Q: What does DFT-r2SCAN give for Ga2 Ir4 Mg1 Ni1 in P4/mmm?
A: The ΔE_f is -0.38 eV atom⁻¹.

Task: estimate the DFT-r2SCAN result for Sc6AgTe2 in Pnma.
Answer: worst-axis ρ_0λ 110 ×10⁻¹⁶ Ω m² and spin polarization of the current 19 %

Task: estimate the DFT-r2SCAN result for BaCaGa4O8 in Imm2.
Answer: hydrostatic pressure coefficient of the energy gap 26.8 meV/GPa, calculated volumetric deformation potential of the energy gap -2.45 eV, calculated slope of the minimum direct gap vs. ln(V/V_0) -2.43 eV and inverse volume compressibility 91.3 GPa

Q: What does DFT-r2SCAN give for Sc3CrC3 in Cmcm?
A: The logarithmic derivative of the magnetic moment with respect to volume is 0.72 and the inverse volume compressibility is 149 GPa.

Q: What does DFT-r2SCAN give for Au1 Ga2 Zn6 in Immm?
A: The imaginary part of the dielectric constant due to interband transitions at 3 eV is 13 and the imaginary part of the dielectric constant due to interband transitions at 5 eV is 3.7.

Task: estimate the DFT-r2SCAN result for Hf1 N4 Nb1 Y2 in P2/m.
Answer: G-modulus 157 GPa, modulus of elasticity 385 GPa, negative ratio of transverse to axial strain 0.22, density ρ 8.34 g/cc, inverse volume compressibility 230 GPa and universal anisotropy factor A_U 0.14

Task: estimate the DFT-r2SCAN result for Al4 La1 Pt2 Si1 in P4/nmm.
Answer: C11 182 GPa, C12 88.0 GPa, C13 86.8 GPa, C33 202 GPa, C44 66.9 GPa and C66 68.7 GPa

Task: estimate the r2SCAN+rVV10 result for HfZr2Bi3 in Cmcm.
Answer: PDOS(E_F) of hafnium 5d orbitals per eV per atom of Hf 0.93, PDOS(E_F) of zirconium 4d orbitals per eV per atom of Zr 0.85, PDOS(E_F) of bismuth 6s orbitals per eV per atom of Bi 0.010 and PDOS(E_F) of bismuth 6p orbitals per eV per atom of Bi 0.15